Simulation summary

[HISS] Ga2ZnTi5 (space group I4/mmm, no. 139): N(E) within ~0.2 eV of E_F = 0.568 states/eV per atom
[BEEF-vdW] Rh2Mo (space group P21/m, no. 11): calculated band gap = 0.0 eV; vs observed: Rh2Mo (ε, hexagonal, P63/mmc): band gap 0 eV (a metal, no gap)
[DFT-r2SCAN] HfCrCN (space group P3m1, no. 156), neutral hafnium vacancy (V_{Hf}) (next to 3 C and 3 N), 48-atom supercell, referenced to the pure elements (remark: doubtful): ΔE_f = 6.7 eV
[DFT-HSE06] Zn2Ag2Ca (space group I4/mmm, no. 139), (1 0 0) surface, 4.1 Å thick layer: calculated band gap = 0.0 eV
[DFT-r2SCAN] HfZrO4 (space group I41/a): atomic volume = 11 A^3/atom
[PET-OMat-S (machine-learned potential)] Al6Cu2NiPt (space group Cm, no. 8): atomic volume = 15 A^3/atom
[DFT-PBEsol] WAs2 (space group Cmc21): calculated band gap = 0.0 eV
[WC] potassium aurate (space group Cmcm, no. 63), (1 0 0) surface, 8.7 Å thick layer: calculated band gap = 0.9 eV
[HISS] BiSnLa6 (space group P4/mmm, no. 123), neutral tin on the bismuth site (Sn_{Bi}), 32 atoms/cell: N(E) within ~0.4 eV of E_F = 1.017 states/eV per atom
[DFT-HSE06] Pd2CaGeSi (space group I4mm, no. 107), (1 0 0) surface, 4.2 Å thick layer (remark: doubtful: it includes the strain energy of another functional's geometry): surface energy = 1.1 J m⁻²
[DFT-r2SCAN] InSiCN (space group P3m1, no. 156): compression modulus = 176 GPa
[mBEEF] Ca3PCl3 (space group Pm-3m, no. 221): E_form = -2.3 eV/atom
[EV93] In2Sc2S (space group R-3m, no. 166), (11-20) surface, 8.7 Å thick layer: workfunction = 2.7 eV
[r2SCAN+rVV10+SOC] Al8Pd4Sr (space group C2/m, no. 12), neutral aluminum vacancy (V_{Al}) (10-fold site), 26 atoms/cell: N(E) within ~0.4 eV of E_F = 0.338 states/eV per atom
[DFT-PBEsol] BaPtZn4 (space group Pmma), neutral Zn vacancy (site 2 of 3), 24-atom cell, from the pure elements: ΔE_f = 0.7 eV
[DFT (LDA)] Si5C7 (space group Pmm2, no. 25), neutral silicon vacancy (V_{Si}) (site 2 of 5), 48 atoms/cell: N(E) within ~0.4 eV of E_F = 0.021 states/eV per atom